Q: What does PET-OMAD-S (machine-learned potential) give for LaRhGa [#194] (remark: doubtful: it relaxed to a cell whose proportions differ from the given one's by over 8%; without LO-TO splitting)?
A: The top zone-centre optical mode is 189 cm⁻¹.

Task: estimate the PET-OMAD-S (machine-learned potential) result for Ti$_2$Al$_3$ [#139] (remark: without LO-TO splitting).
Answer: top zone-centre optical mode 338 cm⁻¹

Q: What does PET-OMat-S (machine-learned potential) give for ScZnIn$_2$ [#63] (remark: without LO-TO splitting)?
A: The top zone-centre optical mode is 204 cm⁻¹.

Task: estimate the GGA-PBEsol result for IrRh$_2$In$_3$ [#65] (remark: without LO-TO splitting).
Answer: top zone-centre optical mode 198 cm⁻¹